First-principles data

crystal  case  method  remark  forward intrinsic coercive field (maximum-slope estimate from the switching path) [MV/cm]  intrinsic coercive field for backward switching, from the steepest slope of the energy path [MV/cm]
HfO2 (polar orthorhombic Pca2₁) doped with Ba on 6.25% of the cation sublattice and charge-balanced by vacancies on 3.12% of O sites  zero stress, single Hf30Ba2O62 SQS, homogeneous polarization switching via Pbcm, O ions crossing the cation planes  r2SCAN  the same calculation in r2SCAN+rVV10 missed its lab check; real films switch at far lower fields  18.1  18.2
Hf0.5Zr0.5O2 (polar orthorhombic Pca2₁) doped with Fe on 6.25% of the cation sublattice and charge-balanced by vacancies on 1.56% of O sites  stress-free, one SQS (Hf15Zr15Fe2O63), homogeneous switching, polar layers become spacers and spacers become polar  PBEsol  the same calculation in r2SCAN+rVV10 missed its lab check; another path to the same state is lower; real films switch at far lower fields  14.7  12.8
HfO2 (polar orthorhombic Pca2₁) doped with Sr on 3.12% of the cation sublattice and charge-balanced by vacancies on 1.56% of O sites  film orientation (001), biaxial strain 0%, one Hf31SrO63 SQS, switching path: uniform, via tetragonal  r2SCAN  the same calculation in r2SCAN+rVV10 missed its lab check; the tetragonal structure is distorted; real films switch at far lower fields  17.2  10.3
Hf0.5Zr0.5O2 in space group Pca2₁ (No. 29)  film orientation (111), biaxial strain 0%, one Hf16Zr16O64 SQS, switching path: uniform, via tetragonal  LDA  the same calculation in r2SCAN+rVV10 missed its lab check; real films switch at far lower fields  14.8  15.0
ZrO2 (polar orthorhombic Pca2₁) doped with Ca on 3.12% of the cation sublattice and charge-balanced by vacancies on 1.56% of O sites  zero stress, single Zr31CaO63 SQS, homogeneous polarization switching via Pbcm, O ions crossing the cation planes  r2SCAN+rVV10  this method missed its lab check; real films switch at far lower fields  14.5  14.5
Pca2₁ HfO2 with 6.25% Ce on the cation sites  (111)-oriented film at -1% epitaxial strain, biaxial, one Hf30Ce2O64 special quasirandom structure, uniform switching through the Pbcm phase, oxygen ions passing through the cation planes  r2SCAN  the same calculation in r2SCAN+rVV10 missed its lab check; real films switch at far lower fields  18.8  18.6
orthorhombic Pca2_1 Hf0.5Zr0.5O2 with La and Si on 6.25% and 3.12% of the cation sites and compensating V_O on 1.56% of the O sites  stress-free, one SQS (Zr15Hf14La2SiO63), homogeneous switching, polar layers become spacers and spacers become polar  LDA  the same calculation in r2SCAN+rVV10 missed its lab check; includes an atom's hop to another site; real films switch at far lower fields  13.0  25.1
wz-Al0.75Sc0.25N with a cation-site La concentration of 8.33%  (0001) epitaxial film, biaxial strain of 0%, alloy modelled by one Al32Sc12La4N48 SQS, spatially uniform P reversal passing through hexagonal BN-like layers  LDA  the same calculation in r2SCAN+rVV10 missed its lab check; real films switch at far lower fields  26.4  25.5